1. AgCu3I4 (space group P-43m, no. 215): PBEsol isotropic shear modulus μ (Hill approximation) 12.77 GPa, Hill Young's modulus E_H 35.01 GPa, maximum zone-centre phonon frequency ω_max of the modelled cell 151.0 cm^-1, excess enthalpy over a mechanical mixture of F-43m CuI and F-43m AgI 9.992 meV atom⁻¹
2. ordered CdTe0.75S0.25 (space group P-43m, no. 215): RPBE Debye temperature Θ_D from the average sound velocity 157.2 K
3. Al3Sn (space group I4/mmm), (100) surface, 6.4 Å film: r2SCAN calculated E_gap 0.00 eV
4. Ni3FeO4 (space group Pm-3m, no. 221): SevenNet-l3i5 (machine-learned potential) (remark: not the ground state) isotropic shear modulus μ (Hill approximation) 93.17 GPa, Hill Young's modulus E_H 247.6 GPa, maximum zone-centre phonon frequency ω_max of the modelled cell 384.6 cm^-1, excess enthalpy over a mechanical mixture of Fm-3m FeO and Fm-3m NiO 121.5 meV atom⁻¹, ν_H 0.329, longitudinal sound speed in the polycrystalline material 7.594 km s⁻¹
5. (001) beta-bismuth arsenate surface, film thickness 5.8 Å: HSE06 E_vac − E_VBM 8.16 eV
6. B2NP (space group Cm), neutral B vacancy (site 6 of 6), 24-atom cell: WC calculated energy gap between occupied and unoccupied states 0.000 eV
7. InGa2SbBi2 (space group P3m1, no. 156), lead-on-gallium substitution (PbGa) (next to 4 Bi), sublattice concentration 1/8: PET-OMAD-S (machine-learned potential) substitution energy 0.35 eV
8. MgZn5O6 (space group R3), neutral O vacancy (site 4 of 4), 24-atom cell, from the pure elements: PW91 (remark: doubtful: it includes the strain energy of another functional's geometry) E_f 3.90 eV
9. NbTaC2 (space group P4/mmm): PBE atomic volume 11.2 Å³ per atom
10. GeCSi3 (space group Cm, no. 8): PBEsol formation energy 0.22 eV per atom
11. w-boron nitride (space group P63mc, no. 186), neutral oxygen in an interstitial position (O_i), 36-atom cell, B-rich growth conditions: PBEsol E_f 6.18 eV
12. CuPt-ordered Ga2AsSb (space group R3m), (11-20) surface, 8.3 Å film: PBEsol E_vac − E_VBM 4.73 eV